Within r²SCAN+D3(BJ), the (110) anatase IrO2 surface (film 6.8 angstroms in thickness) is found to have a density of states within about 0.2 eV of the Fermi level of 0.627 states/eV per atom.
Within GGA-PBE, the (100) MoSi6W2 surface (No. 69) (film 6.8 angstroms in thickness) is found to have a density of states within about 0.2 eV of the Fermi level of 0.684 states/eV per atom.
Within DFT-LDA, the (101) NbRu5Ti4 surface (No. 83) (film 5.6 angstroms in thickness) is found to have a density of states within about 0.2 eV of the Fermi level of 0.875 states/eV per atom.
the (101) Cu2GeSe4 surface (No. 121) (film 9.5 angstroms in thickness) was studied in DFT-LDA, where its density of states within about 0.2 eV of the Fermi level equals 0.632 states/eV per atom.
Within GGA-PBEsol, the (10-10) FePd surface (No. 166) (film 3.9 angstroms in thickness) is found to have a density of states within about 0.2 eV of the Fermi level of 0.889 states/eV per atom, a spin polarisation near the Fermi level of -63.13 % and a largest spin moment on one atom of 3.173 μB.
the (001) FeB-type SiTi surface (No. 62) (film 9.9 angstroms in thickness) was studied in GGA-PBEsol, where its density of states within about 0.2 eV of the Fermi level equals 0.843 states/eV per atom.
Within WC, the (110) L10 AuCu surface (No. 123) (film 6.0 angstroms in thickness) (remark: doubtful) is found to have a density of states within about 0.2 eV of the Fermi level of 0.394 states/eV per atom.
the (10-10) CHf2N2Zr surface (No. 164) (film 5.6 angstroms in thickness) was studied in r2SCAN meta-GGA, where its density of states within about 0.2 eV of the Fermi level equals 0.428 states/eV per atom.
Within GGA-PBE, the (010) InSn surface (No. 67) (film 4.6 angstroms in thickness) is found to have a density of states within about 0.2 eV of the Fermi level of 0.762 states/eV per atom.
A sheet of S2Ta (No. 166) (thickness of 2 layers) was studied in rev-vdW-DF2, where its density of states within about 0.2 eV of the Fermi level equals 0.486 states/eV per atom.
A (001) film of In (approximately 12 Å thick, with Ag on the outermost In sites) was studied in WC (remark: doubtful), where its density of states within about 0.2 eV of the Fermi level equals 0.314 states/eV per atom.
Within r2SCAN meta-GGA, CdNiSe2 (No. 160) is found to have a density of states within about 0.2 eV of the Fermi level of 0.450 states/eV per atom, a mean Fermi velocity of 3.545 10⁵ m/s, a spin polarisation near the Fermi level of -32.45 % and a largest spin moment on one atom of 1.159 μB.
the (0001) Au3Ga4In2 surface (No. 164) (film 10.8 angstroms in thickness) was studied in PBE+D3(BJ), where its density of states within about 0.2 eV of the Fermi level equals 0.359 states/eV per atom.
The (100) surface of ThCoSi3 (I4mm) (12.4 Å film) was studied in r²SCAN+rVV10, where its density of states within about 0.2 eV of the Fermi level equals 0.370 states/eV per atom.
Within r2SCAN meta-GGA, the (100) PdPtSi surface (No. 119) (film 10.1 angstroms in thickness) is found to have a density of states within about 0.2 eV of the Fermi level of 0.332 states/eV per atom.
Within GGA-PBEsol, a (100) film of FeCoNi (about 12 Å thick ({0001} on the underlying hexagonal axes)) is found to have a density of states within about 0.2 eV of the Fermi level of 1.273 states/eV per atom, a spin polarisation near the Fermi level of -14.79 % and a largest spin moment on one atom of 1.999 μB.
A sheet of Se3TeZr2 (No. 8) (thickness of 2 layers) was studied in GGA-PBE (remark: doubtful), where its density of states within about 0.2 eV of the Fermi level equals 0.137 states/eV per atom.
the (001) FeNi4 surface (No. 71) (film 6.1 angstroms in thickness) was studied in PW91, where its density of states within about 0.2 eV of the Fermi level equals 1.715 states/eV per atom, its spin polarisation near the Fermi level equals -73.86 % and its largest spin moment on one atom equals 2.550 μB.
A (111) film of InLa3 (approximately 9 Å thick, with Sn on the outermost In sites) was studied in GGA-PBE, where its density of states within about 0.2 eV of the Fermi level equals 1.334 states/eV per atom.
the (010) CN2Nb2Zr surface (No. 71) (film 6.7 angstroms in thickness) was studied in r2SCAN meta-GGA (remark: doubtful: the k-mesh, or the interpolation on it, may be too coarse), where its density of states within about 0.2 eV of the Fermi level equals 0.330 states/eV per atom.
Within DFT-LDA, the (10-10) CdI2-type RhTe2 surface (film 16.9 angstroms in thickness) (remark: doubtful) is found to have a density of states within about 0.2 eV of the Fermi level of 0.440 states/eV per atom.
Within GGA-PBE, the (11-20) surface of NbMoCN (P3m1) (4.4 Å film) is found to have a density of states within about 0.2 eV of the Fermi level of 0.444 states/eV per atom.
the (110) Cr surface (No. 229) (film 10.0 angstroms in thickness) was studied in optB88-vdW (remark: doubtful), where its density of states within about 0.2 eV of the Fermi level equals 0.976 states/eV per atom.
Within GGA-PBE, the (001) Ag surface (film 12.2 angstroms in thickness) is found to have a density of states within about 0.2 eV of the Fermi level of 0.249 states/eV per atom.
the (10-10) CoNi2Si6 surface (No. 164) (film 9.8 angstroms in thickness) was studied in GGA-PBEsol (remark: doubtful), where its density of states within about 0.2 eV of the Fermi level equals 0.294 states/eV per atom.
the (010) CsRb surface (No. 11) (film 16.8 angstroms in thickness) was studied in GGA-PBE (remark: doubtful: the k-mesh, or the interpolation on it, may be too coarse), where its density of states within about 0.2 eV of the Fermi level equals 0.786 states/eV per atom.
Within r²SCAN+rVV10, BaSi2 (No. 141) is found to have a density of states within about 0.2 eV of the Fermi level of 0.322 states/eV per atom.
Within PW91, a (110) film of TaC (about 8 Å thick) is found to have a density of states within about 0.2 eV of the Fermi level of 0.342 states/eV per atom.
A (10-10) film of CTa2 (approximately 8 Å thick, with W on the outermost Ta sites) was studied in GGA-PBEsol, where its density of states within about 0.2 eV of the Fermi level equals 0.624 states/eV per atom.
the (111) NiSi2 surface (No. 225) (film 12.6 angstroms in thickness) was studied in r2SCAN meta-GGA, where its density of states within about 0.2 eV of the Fermi level equals 0.293 states/eV per atom.
Within GGA-PBEsol, the (010) As4KRbRe4 surface (No. 12) (film 4.0 angstroms in thickness) is found to have a density of states within about 0.2 eV of the Fermi level of 0.977 states/eV per atom.
Within GGA-PBE, the (10-10) NiAs-type CrSe surface (film 13.1 angstroms in thickness) (remark: not the ground state) is found to have a density of states within about 0.2 eV of the Fermi level of 0.461 states/eV per atom, a spin polarisation near the Fermi level of 50.05 % and a largest spin moment on one atom of 3.691 μB.